Simulation summary

We ran r²SCAN on HSE06 geometries on Li on Ga's site next to Mg on Ga's site in wurtzite GaN (P63mc) (charge -1, spin 1, about Cs symmetry, nucleus: Ga with 4 N at 1.90 to 1.96 Å, 3.93 Å from the atom with the most spin, mean of 2 alike) and found that its nuclear quadrupole coupling constant (NQCC) of gallium-69 is 17.3 MHz and its Voronoi atomic spin population ρ is -0.007 electrons.
When the complex formed by F replacing O and Li replacing Ga (F(O)–Li(Ga)) in monoclinic Ga2O3 (charge +2, spin 3/2, on the Ga site with 4 O at a mean 1.84 Å and the O site with 4 Ga at a mean 2.01 Å, about Cs symmetry, nucleus: Ga with 4 O at 1.82 to 1.89 Å, 3.55 Å from the atom with the most spin, mean of 2 alike) is calculated with r²SCAN on HSE06 geometries (remark: the ground state is unsure), the nuclear quadrupole coupling constant (NQCC) of gallium-69 is 22.6 MHz and the Voronoi atomic spin population ρ is -0.007 electrons.